Q: What does HSE06 on r2SCAN geometries give for an O atom (bonded to 3 In and 1 Zn; 3.23 Å from the defect) at an O vacancy holding two H (charge +2; as one H on metal and a hydroxyl; the missing O was bonded to 4 In; nearest metals In at 2.1 Å, In at 2.2 Å, In at 2.7 Å, In at 3.1 Å and In at 3.5 Å) in amorphous In-Zn mixed oxide with a molar In-to-Zn ratio of 2:1 (remark: such values missed their lab check; a learned potential made the glass)?
A: The ¹⁷O quadrupole coupling C_Q (eQV_zz/h) is -0.95 MHz.

Task: estimate the r2SCAN with semicore states result for an O atom (bonded to 3 In and 1 Zn at 2.04 to 2.18 Å) in amorphous In-Zn mixed oxide with a molar In-to-Zn ratio of 5:1 (pristine, quenched model 1) (remark: such values missed their lab check; a learned potential made the glass; the sign means little, as η is near 1).
Answer: ¹⁷O quadrupole coupling C_Q (eQV_zz/h) 0.92 MHz

Task: estimate the r²SCAN result for an O atom (bonded to 1 Ga and 3 Zn; 3.54 Å from the defect) at an O vacancy holding two H (charge +2; as one H on metal and a hydroxyl; the missing O was bonded to 1 In, 1 Ga and 2 Zn; nearest metals Ga at 1.9 Å, Zn at 2.0 Å, Zn at 2.2 Å, In at 3.1 Å and Ga at 3.5 Å) in amorphous In-Ga-Zn oxide (In:Ga:Zn = 1:3:6) (remark: such values missed their lab check; a learned potential made the glass).
Answer: ¹⁷O quadrupole coupling C_Q (eQV_zz/h) 1.96 MHz and quadrupole asymmetry parameter η 0.81

Task: estimate the LAK on r2SCAN geometries result for an O atom (bonded to 3 Ga; 3.48 Å from the defect) at interstitial H (charge -1; as a hydroxyl; nearest metals Ga at 2.5 Å, Ga at 2.6 Å, Ga at 2.6 Å, Ga at 2.7 Å and Ga at 3.0 Å) in amorphous Ga2O3 (remark: such values missed their lab check; a learned potential made the glass; metals trap two of the electrons, and in HSE06 such forms are almost never as stable as charge +1).
Answer: ¹⁷O quadrupole coupling C_Q (eQV_zz/h) 5.26 MHz

Q: What does HSE06 on r2SCAN geometries give for an O atom (bonded to 1 In and 2 Ga at 1.78 to 2.05 Å) in amorphous InGaZnO4 (cooled at 270 K/ps) (defect-free, quenched sample 8) (remark: such values missed their lab check; a learned potential made the glass; the sign means little, as η is near 1)?
A: The ¹⁷O quadrupole coupling C_Q (eQV_zz/h) is 5.42 MHz.

Q: What does HSE06 on r2SCAN geometries give for an O atom (bonded to 1 In and 2 Zn; 2.80 Å from the defect) at an O vacancy holding one H (charge +1; as H on metal; the missing O was bonded to 2 In and 2 Zn; nearest metals Zn at 1.9 Å, In at 2.0 Å, In at 2.2 Å, Zn at 2.4 Å and Zn at 3.0 Å) in amorphous indium gallium zinc oxide with an atomic ratio of In:Ga:Zn = 5:1:6 (remark: such values missed their lab check; a learned potential made the glass)?
A: The ¹⁷O quadrupole coupling C_Q (eQV_zz/h) is 3.88 MHz.

Q: What does HSE06 on r2SCAN geometries give for an O atom (bonded to 1 Ga and 3 Zn; 2.76 Å from the defect) at interstitial H (charge -1; as H on metal; nearest metals Zn at 1.7 Å, Zn at 1.8 Å, Zn at 2.4 Å, Zn at 2.6 Å and Zn at 2.6 Å) in amorphous In-Ga-Zn oxide (In:Ga:Zn = 1:1:4) (remark: such values missed their lab check; a learned potential made the glass; usually not the lowest form at this charge)?
A: The ¹⁷O quadrupole coupling C_Q (eQV_zz/h) is 2.46 MHz.

Q: What does LAK on r2SCAN geometries give for an O atom (bonded to 1 In and 2 Ga; 2.83 Å from the defect) at interstitial H (charge +1; as a hydroxyl; nearest metals Ga at 2.4 Å, In at 2.7 Å, Ga at 3.0 Å, Ga at 3.0 Å and In at 3.1 Å) in amorphous In-Ga mixed oxide with a molar In-to-Ga ratio of 1:1 (remark: such values missed their lab check; a learned potential made the glass)?
A: The ¹⁷O quadrupole coupling C_Q (eQV_zz/h) is 4.49 MHz.